Simulation summary

3C-gallium(III) phosphide, platinum substitutional on gallium, charge +1, spin 1, about Cs symmetry, nucleus: P with 1 Pt at 2.34 Å and 3 Ga at 2.38 to 2.39 Å, 2.34 Å from the atom with the most spin | PBEsol on HSE06 geometries (remark: the ground state is unsure; the isotropic part lacks core polarization; in a test radical the isotropic part was over 25% off the all-electron value) | isotropic component of the phosphorus-31 hyperfine tensor 96.7 MHz | ³¹P anisotropic hyperfine coupling constant b (A∥ = a + 2b) 33.1 MHz
ZB indium(III) phosphide, arsenic substitutional on indium, charge +1, spin 1/2, about Td symmetry, nucleus: P with 4 In at 2.56 to 2.57 Å, 4.23 Å from the atom with the most spin, mean of 12 alike | r2SCAN on HSE06 geometries (remark: the isotropic part lacks core polarization) | isotropic component of the phosphorus-31 hyperfine tensor 21.4 MHz | ³¹P anisotropic hyperfine coupling constant b (A∥ = a + 2b) 3.52 MHz